CoTiRuO6 (P-31c) / r²SCAN+U / Co-site Vzz: 9.31 ×10²¹ V/m² / Co-site field-gradient asymmetry parameter: 0.00 / magnitude of e²qQ/h at the Co site: 94.5 MHz / highest Co NQR frequency: 20.3 MHz / Ti-site Vzz: 0.93 ×10²¹ V/m² / Ti-site field-gradient asymmetry parameter: 0.00
SrMg5Sn3 (Cmcm) / DFT-r2SCAN / Sr-site Vzz: 3.97 ×10²¹ V/m² / Sr-site field-gradient asymmetry parameter: 0.20 / magnitude of e²qQ/h at the Sr site: 29.3 MHz / highest Sr NQR frequency: 4.86 MHz
Hf3Nb2B6 (Cmmm, no. 65) / DFT-r2SCAN / Nb-site Vzz: -4.95 ×10²¹ V/m² / Nb-site field-gradient asymmetry parameter: 0.66 / magnitude of e²qQ/h at the Nb site: 38.3 MHz / highest Nb NQR frequency: 6.15 MHz
Pa2Pu3ZrN6 (C2/m, no. 12) / DFT-r2SCAN / Zr-site Vzz: 1.45 ×10²¹ V/m² / Zr-site field-gradient asymmetry parameter: 0.18 / magnitude of e²qQ/h at the Zr site: 6.18 MHz / highest Zr NQR frequency: 1.84 MHz
Na2SrZn2S4 (C2/m, no. 12) / DFT-r2SCAN / Na-site Vzz: 1.09 ×10²¹ V/m² / Na-site field-gradient asymmetry parameter: 0.11 / magnitude of e²qQ/h at the Na site: 2.74 MHz / highest Na NQR frequency: 1.37 MHz / Sr-site Vzz: 5.79 ×10²¹ V/m² / Sr-site field-gradient asymmetry parameter: 0.53
Pd8Au2S (P-1, no. 2) / DFT-r2SCAN / S-site Vzz: 0.53 ×10²¹ V/m² / S-site field-gradient asymmetry parameter: 0.72 / magnitude of e²qQ/h at the S site: 0.884 MHz / highest S NQR frequency: 0.478 MHz
Nb3Co5B2 (P4/mbm, no. 127) / DFT-r2SCAN / B-site Vzz: 0.12 ×10²¹ V/m² / B-site field-gradient asymmetry parameter: 0.49 / magnitude of e²qQ/h at the B site: 0.121 MHz / highest B NQR frequency: 0.063 MHz
Hf2Cr4Zn3C3 (C2/c, no. 15) / DFT-r2SCAN / Hf-site Vzz: 6.12 ×10²¹ V/m² / Hf-site field-gradient asymmetry parameter: 0.60 / magnitude of e²qQ/h at the Hf site: 499 MHz / highest Hf NQR frequency: 103 MHz